PBEsol+SOC run on NbIrCoAl (P4₂/mmc, no. 131) finished: calculated band gap = 0.00 eV
PBEsol run on HfZr₂Pt₄Ge₄ (Immm, no. 71) finished: calculated band gap = 0.00 eV